crystal  theory  remark  result
Pd5B2 on c-BN(110)  r2SCAN with HSE06 band edges  this method failed its lab check  n-type Schottky barrier height 2.50 eV; p-type Schottky barrier height 3.28 eV
Sn(110)/hexagonal GaN(101̄0)  r2SCAN+rVV10 with HSE06 band edges  this method failed a lab check: a barrier's change between two metals on one substrate  n-type Schottky barrier height 1.13 eV; p-type Schottky barrier height 2.07 eV
LaIr₂/ZnO(0001̄)  r2SCAN with HSE06 band edges  this method failed its lab check  n-type Schottky barrier height -0.44 eV; p-type Schottky barrier height 2.94 eV
ScSi/Si(111), with segregated Y  r2SCAN with HSE06 band edges  this method failed its lab check  n-type Schottky barrier height 0.40 eV; p-type Schottky barrier height 0.72 eV
FePt(001)/monoclinic Ga₂O₃(100)  r2SCAN+rVV10 with HSE06 band edges  this method failed a lab check: a barrier's change between two metals on one substrate  n-type Schottky barrier height 0.03 eV; p-type Schottky barrier height 4.13 eV
Ni(111)/CaMg₂As₂(0001)  r2SCAN+rVV10 with HSE06 band edges  this method failed a lab check: a barrier's change between two metals on one substrate  n-type Schottky barrier height 0.46 eV; p-type Schottky barrier height 1.38 eV
LaGa₂(101̄2)/BaO₂(001)  r2SCAN+rVV10 with HSE06 band edges  this method failed a lab check: a barrier's change between two metals on one substrate  n-type Schottky barrier height 0.66 eV; p-type Schottky barrier height 3.19 eV
ZrSi/Si(111), with segregated Be  r2SCAN with HSE06 band edges  this method failed its lab check  n-type Schottky barrier height 0.07 eV; p-type Schottky barrier height 1.04 eV
monolayer PtS2 on Os(10-10)  r2SCAN+rVV10 with HSE06 band edges  the sheet didn't stay whole; this method failed a lab check: a barrier's change between two contacts, against spectra  n-type Schottky barrier height 1.437 eV; p-type Schottky barrier height 1.213 eV
interface between Nb₀.₇Zr₀.₃O₂.₃₅ and GaN  r2SCAN with hybrid band edges  a learned potential made the glass; this method failed a lab check: barrier for electrons  conduction-band offset (Nb₀.₇Zr₀.₃O₂.₃₅ minus GaN) 0.908 eV
Zr₂Co/c-BN(001)  r2SCAN with HSE06 band edges  this method failed its lab check  n-type Schottky barrier height 3.51 eV; p-type Schottky barrier height 2.28 eV
monolayer antimonene/Td-MoTe₂ interface  r2SCAN+rVV10 with HSE06 band edges  this method failed a lab check: a barrier's change between two contacts, against spectra  n-type Schottky barrier height 1.32 eV; p-type Schottky barrier height 0.15 eV